According to r2SCAN, InTi4SiC2 (P-6m2, #187) has a formation energy per atom of -0.86 eV per atom.
According to PBEsol, substitutional Sn on the Cu site (site 2 of 2) in enargite Cu3AsS4 (1 in 12) has a substitution energy E_sub of 0.87 eV.
According to r2SCAN, a thin film exposing the (110) face of Au4ScCa (about 10 Å thick, with Ag for the outermost Au) has an E_vac − EF of 3.49 eV.
According to PET-OMat-S (machine-learned potential), substitutional In on the Hf site in Co7Hf4Ge6 (Im-3m, #229) (1 in 8) has a substitution energy E_sub of 2.48 eV.
According to TM, FeCrLa2B8 (Amm2, #38) has a magnetization M of 0.16 μ_B/atom.
According to PBEsol, SrTeF6 (C2/m, #12) (remark: doubtful) has an average F nearest-neighbor distance of 2.068 Å.
At the r2SCAN level, substitutional Ga on the C site in copper(I) tetracyanoborate (P-43m, #215) (1 in 16) shows a length of lattice vector a of 5.438 Å, a mean distance between the dopant and the closest atom of 1.739 Å and a volume change per atom of 2.747 %.
At the r2SCAN level, substitutional N on the O site (site 2 of 4) in Ta2ZrBa3O9 (P4/mmm, #123) (1 in 18) shows a length of lattice vector a of 4.128 Å, a c lattice constant of 12.44 Å, an average nearest-neighbor distance at the 2-coordinate dopant site of 2.016 Å and a volume change per atom of 0.381 %.
According to SG4, TaNi2Al5 (I4/mmm) has an electronic density of states near the Fermi level (within about 0.2 eV) of 0.288 states/eV per atom.
According to PBEsol, the neutral Se vacancy in In2CuS2Se2 (C2, #5) (35-atom cell, from the pure elements) has a defect formation enthalpy ΔHf of 0.93 eV.
At the HSE06 level, substitutional F on the C site in Ti3C2As (P6_3/mmc, #194) (1 in 16) shows an electronic density of states near the Fermi level (within about 0.4 eV) of 0.320 states/eV per atom.
At the GAM level, substitutional W on the Cu site in infinite-layer CuSrO2 (1 in 8) (remark: doubtful: it includes the strain energy of another functional's geometry) shows a substitution energy E_sub of -2.44 eV.
At the r²SCAN+rVV10 level, SnFeLaSrO6 (Pc, #7) (remark: not the ground state) shows a calculated largest Eg near the Fermi energy of 1.500 eV and a calculated energy of the lowest unoccupied state relative to the highest occupied state of 1.500 eV.
According to HSE06, Pd substituting for Hf in rock-salt HfN (Fm-3m) (1 in 16) (remark: doubtful) has a substitution energy E_sub of 3.70 eV.
At the HSE06 level, substitutional Ti on the Hf site in Al4ZnNi2Hf (I4/mmm, #139) (1 in 4) shows an electronic density of states near the Fermi level (within about 0.4 eV) of 0.302 states/eV per atom.
At the r²SCAN+rVV10 level, MoVTe4 (P-3m1) shows a largest atomic spin magnetic moment of 1.240 μ_B.
At the BEEF-vdW level, Be2ZnSe3 (Cc) (remark: doubtful: it includes the strain energy of another functional's geometry) shows a formation energy per atom of -0.74 eV per atom.
According to r2SCAN, neutral Al on the Sb site (site 6 of 7) in Al2Ga5Sb7 (R3m, #160) (42-atom cell) has an average outward movement of the atoms coordinating the defect site of -0.126 Å and a maximum change in position of a host atom of 0.156 Å.
At the PBEsol level, Bi4As3 (R-3m, #166) (remark: doubtful) shows an electronic density of states near the Fermi level (within about 0.4 eV) of 0.509 states/eV per atom.
At the DSH level, neutral Cu on the B site (site 2 of 4) in CuLi6B4O10 (P1, #1) (42-atom cell) shows a calculated energy of the lowest unoccupied state relative to the highest occupied state of 4.396 eV, a net spin magnetic moment per cell of 2 μ_B and a largest atomic spin magnetic moment of 0.880 μ_B.
According to PBEsol, Ag substituting for Cu in CeCu2In (Fm-3m) (1 in 16) (remark: doubtful) has a spin polarization near the Fermi level of 17.19 %, a net spin magnetic moment per cell of 1.502 μ_B and a largest atomic spin magnetic moment of 0.185 μ_B.
According to r2SCAN, a thin film exposing the (100) face of SnInPd2Sr (about 9 Å thick (on the ordered crystal's own axes)) has an electronic density of states near the Fermi level (within about 0.2 eV) of 0.560 states/eV per atom.
At the MACE-MPA-0 (machine-learned potential) level, AgAu3Cd2O8 (P-1) shows a G_VRH of 36.58 GPa, a Young's modulus (Voigt–Reuss–Hill average) of 97.56 GPa, a highest zone-center phonon frequency of the computed cell of 565.5 cm⁻¹, an energy relative to the composition-weighted average of Ag2CdO4 and Au2CdO4 in their I41/a forms of -4.980 meV/atom, an isotropic Poisson ratio (VRH) of 0.334 and an aggregate compressional wave velocity VP of 3.957 km s⁻¹.
At the HSE06 level, an Al3Zn2(11-20) slab (P-3m1, #164) (9.8 Å film) shows an E_vac − EF of 4.19 eV.